Calculations on the removal of one surface atom as GeBr3(g) on initially clean Ge(100)-p(2×2) with buckled dimers after adsorption of 9.4 Br atoms per nm² (lateral cell area of 1.28 nm²) with rev-vdW-DF2//r2SCAN+rVV10 (remark: not checked against measurements; a rebuilt layer, which a real surface needn't reach; an upper bound) yield a removal energy (at the easiest site found, with any ligands taken from the surface) of 1.65 eV.

With HSE06//r2SCAN+rVV10, we obtain for the removal of one surface atom as CH4(g) on 4H-SiC(0001), with one H on each top Si atom, after adsorbing 8.1 H per nm² (lateral cell area of 0.98 nm²) (remark: not checked against measurements; a rebuilt layer, which a real surface needn't reach; an upper bound; on the hexagonally stacked one of this polytype's two terraces) a removal energy (at the easiest site found, with any ligands taken from the surface) of 2.92 eV.

Calculations on the removal of one surface atom as H2O(g) on hydroxylated α-Al2O3(0001), with 15.3 bridging OH per nm², after adsorbing 0.7 HF per nm² (1.37 nm² cell) with r2SCAN+rVV10 (remark: not checked against measurements; a rebuilt layer, which a real surface needn't reach; an upper bound) yield a removal energy (at the easiest site found, with any ligands taken from the surface) of 0.64 eV.

With HSE06//r2SCAN+rVV10, we obtain for the removal of one surface atom as SiF4(g) on Si(110), with one H on each top Si atom, after replacing 7.2 H per nm² by F (1.25 nm² cell) (remark: not checked against measurements; an upper bound) a removal energy (at the easiest site found, with any ligands taken from the surface) of 2.97 eV.

With r2SCAN+rVV10, we obtain for the removal of one surface atom as Ag(g) on Cl-covered Ag(111) at a coverage of 4.6 Cl atoms/nm², starting from the clean surface (lateral cell area of 0.86 nm²) (remark: not checked against measurements; an upper bound) a removal energy (at the easiest site found, with any ligands taken from the surface) of 3.52 eV.

Calculations on the removal of one surface atom as SiF4(g) on restructured amorphous SiO₂ surface bearing free OH groups following uptake of 4.1 HF per nm² (lateral cell area of 1.45 nm²) with rev-vdW-DF2//r2SCAN+rVV10 (remark: not checked against measurements; a rebuilt layer, which a real surface needn't reach; an upper bound; one patch of a glass that a learned potential made) yield a removal energy (at the easiest site found, with any ligands taken from the surface) of 7.14 eV.

With RPBE//r2SCAN+rVV10, we obtain for the removal of one surface atom as AlBr3(g) on (0001) surface of AlN, three quarters of its topmost aluminum atoms capped by NH₂ and the remainder by NH₃, after exchanging 3.0 NH₂ per square nanometer for bromine (lateral cell area of 1.00 nm²) (remark: not checked against measurements; a rebuilt layer, which a real surface needn't reach; an upper bound; the polar slab has an unscreened field) a removal energy (at the easiest site found, with any ligands taken from the surface) of 3.48 eV.

With r2SCAN+rVV10, we obtain for the removal of one surface atom as H2O(g) on reconstructed fluorinated monoclinic ZrO₂(1̄11) surface bearing F, after adsorption of 6.0 HF/nm² (lateral cell area of 1.33 nm²) (remark: not checked against measurements; a rebuilt layer, which a real surface needn't reach; an upper bound) a removal energy (at the easiest site found, with any ligands taken from the surface) of 1.63 eV.

With r2SCAN+rVV10, we obtain for the removal of one surface atom as AlF3(g) on initially clean NiAl(110) after adsorption of 4.3 F atoms per nm² (lateral cell area of 0.92 nm²) (remark: not checked against measurements; a rebuilt layer, which a real surface needn't reach; an upper bound) a removal energy (at the easiest site found, with any ligands taken from the surface) of 2.82 eV.

Calculations on the removal of one surface atom as TiF4(g) on initially bare anatase TiO2(101), after replacing 2.6 O per nm² by 2 F each (1.16 nm² cell) with rev-vdW-DF2//r2SCAN+rVV10 (remark: not checked against measurements; an upper bound) yield a removal energy (at the easiest site found, with any ligands taken from the surface) of 2.90 eV.

Calculations on the removal of one surface atom as CuCl2(g) on initially bare Cu(111), after adsorbing 4.6 Cl per nm² (0.66 nm² cell) with RPBE//r2SCAN+rVV10 (remark: not checked against measurements; an upper bound) yield a removal energy (at the easiest site found, with any ligands taken from the surface) of 2.88 eV.

Calculations on the removal of one surface atom as WO2(g) on O-covered W(110) at a coverage of 10.6 O atoms/nm², starting from the clean surface (lateral cell area of 0.85 nm²) with r2SCAN+rVV10 (remark: not checked against measurements; an upper bound) yield a removal energy (at the easiest site found, with any ligands taken from the surface) of 9.67 eV.

Calculations on the removal of one surface atom as H2O(g) on hydroxylated (0001) surface of wurtzite ZnO, bearing 5.6 bridging OH per nm², after uptake of 1.8 HCl per nm² (lateral cell area of 1.08 nm²) with r2SCAN+rVV10 (remark: not checked against measurements; a rebuilt layer, which a real surface needn't reach; an upper bound; the polar slab has an unscreened field) yield a removal energy (at the easiest site found, with any ligands taken from the surface) of 1.41 eV.

Calculations on the removal of one surface atom as SiF4(g) on initially bare Si0.5Ge0.5(100), with buckled dimers (p(2×2)), after adsorbing 13.1 F per nm² (lateral cell area of 1.23 nm²) with HSE06//r2SCAN+rVV10 (remark: not checked against measurements; a rebuilt layer, which a real surface needn't reach; an upper bound; one random arrangement of the alloy) yield a removal energy (at the easiest site found, with any ligands taken from the surface) of 0.86 eV.

Calculations on the removal of one surface atom as H2O(g) on initially clean amorphous InGaZnO₄ after adsorption of 7.7 HCl/nm² (lateral cell area of 1.16 nm²) with RPBE//r2SCAN+rVV10 (remark: not checked against measurements; a rebuilt layer, which a real surface needn't reach; an upper bound; one patch of a glass that a learned potential made) yield a removal energy (at the easiest site found, with any ligands taken from the surface) of 0.78 eV.

With rev-vdW-DF2//r2SCAN+rVV10, we obtain for the removal of one surface atom as H2O(g) on rearranged, initially bare monoclinic HfO₂(001) surface at an adsorbed HF coverage of 2.8 nm⁻² (lateral cell area of 1.05 nm²) (remark: not checked against measurements; a rebuilt layer, which a real surface needn't reach; an upper bound) a removal energy (at the easiest site found, with any ligands taken from the surface) of 1.96 eV.

With HSE06//r2SCAN+rVV10, we obtain for the removal of one surface atom as S(g) on monolayer MoS2 (lateral cell area of 1.40 nm²) (remark: not checked against measurements; an upper bound) a removal energy (at the easiest site found, with any ligands taken from the surface) of 5.93 eV.

Calculations on the removal of one surface atom as Al(g) on initially bare Al(100), after adsorbing 18.9 H per nm² (1.27 nm² cell) with RPBE//r2SCAN+rVV10 (remark: not checked against measurements; an upper bound) yield a removal energy (at the easiest site found, with any ligands taken from the surface) of 3.25 eV.

Calculations on the removal of one surface atom as PtI4(g) on I-covered Pt(111) at a coverage of 11.2 I atoms/nm², starting from the clean surface (lateral cell area of 0.80 nm²) with RPBE//r2SCAN+rVV10 (remark: not checked against measurements; a rebuilt layer, which a real surface needn't reach; an upper bound) yield a removal energy (at the easiest site found, with any ligands taken from the surface) of 0.49 eV.

Calculations on the removal of one surface atom as IrF4(g) on F-covered Ir(111) at a coverage of 23.6 F atoms/nm², starting from the clean surface (lateral cell area of 0.76 nm²) with RPBE//r2SCAN+rVV10 (remark: not checked against measurements; a rebuilt layer, which a real surface needn't reach; an upper bound) yield a removal energy (at the easiest site found, with any ligands taken from the surface) of -0.15 eV.

Calculations on the removal of one surface atom as CH(g) on initially bare diamond(100), with symmetric dimers (2×1), after adsorbing 7.9 H per nm² (1.01 nm² cell) with r2SCAN+rVV10 (remark: not checked against measurements; an upper bound; its electronic state is in doubt; r2SCAN+rVV10's magnetism here may be an artefact) yield a removal energy (at the easiest site found, with any ligands taken from the surface) of 10.19 eV.

Calculations on the removal of one surface atom as NH3(g) on GaN(0001) with 75% of the surface Ga atoms terminated by OH and 25% by H₂O, after adsorption of 5.7 HF/nm² (lateral cell area of 1.05 nm²) with HSE06//r2SCAN+rVV10 (remark: not checked against measurements; a rebuilt layer, which a real surface needn't reach; an upper bound; the polar slab has an unscreened field; the starting surface has a lower form) yield a removal energy (at the easiest site found, with any ligands taken from the surface) of 1.88 eV.

Calculations on the removal of one surface atom as RuCl(g) on Cl-covered Ru(0001) at a coverage of 11.9 Cl atoms/nm², starting from the clean surface (lateral cell area of 0.76 nm²) with rev-vdW-DF2//r2SCAN+rVV10 (remark: not checked against measurements; an upper bound) yield a removal energy (at the easiest site found, with any ligands taken from the surface) of 7.26 eV.

Calculations on the removal of one surface atom as SnF4(g) on hydroxylated rutile SnO2(110), with 4.7 terminal OH and 4.7 bridging OH per nm², after replacing 9.3 OH per nm² by F (lateral cell area of 1.29 nm²) with r2SCAN+rVV10 (remark: not checked against measurements; an upper bound; sensitive to the slab's thickness) yield a removal energy (at the easiest site found, with any ligands taken from the surface) of 7.45 eV.

Calculations on the removal of one surface atom as InBr3(g) on initially bare bixbyite In2O3(111), after adsorbing 3.4 HBr per nm² (1.78 nm² cell) with RPBE//r2SCAN+rVV10 (remark: not checked against measurements; an upper bound) yield a removal energy (at the easiest site found, with any ligands taken from the surface) of 2.51 eV.

Calculations on the removal of one surface atom as PCl3(g) on HCl/InP(110) (6.1 molecules nm⁻² adsorbed on the clean surface) (lateral cell area of 1.47 nm²) with RPBE//r2SCAN+rVV10 (remark: not checked against measurements; a rebuilt layer, which a real surface needn't reach; an upper bound) yield a removal energy (at the easiest site found, with any ligands taken from the surface) of 2.38 eV.

With RPBE//r2SCAN+rVV10, we obtain for the removal of one surface atom as MoCl5(g) on Cl-covered Mo(110) at a coverage of 10.7 Cl atoms/nm², starting from the clean surface (lateral cell area of 0.84 nm²) (remark: not checked against measurements; an upper bound) a removal energy (at the easiest site found, with any ligands taken from the surface) of 3.73 eV.

Calculations on the removal of one surface atom as AsCl3(g) on initially clean GaAs(110) after adsorption of 17.7 Cl atoms per nm² (lateral cell area of 1.35 nm²) with rev-vdW-DF2//r2SCAN+rVV10 (remark: not checked against measurements; a rebuilt layer, which a real surface needn't reach; an upper bound) yield a removal energy (at the easiest site found, with any ligands taken from the surface) of 0.49 eV.

With rev-vdW-DF2//r2SCAN+rVV10, we obtain for the removal of one surface atom as AlO(g) on initially clean RuAl(110) after adsorption of 1.0 O atoms per nm² (lateral cell area of 1.00 nm²) (remark: not checked against measurements; an upper bound; r2SCAN+rVV10's magnetism here may be an artefact) a removal energy (at the easiest site found, with any ligands taken from the surface) of 7.09 eV.

Calculations on the removal of one surface atom as H2O(g) on rearranged form of hydroxylated hexagonal La2O3(0001), with OH, after adsorbing 3.3 HCl per nm² (1.20 nm² cell) with rev-vdW-DF2//r2SCAN+rVV10 (remark: not checked against measurements; a rebuilt layer, which a real surface needn't reach; an upper bound) yield a removal energy (at the easiest site found, with any ligands taken from the surface) of 1.37 eV.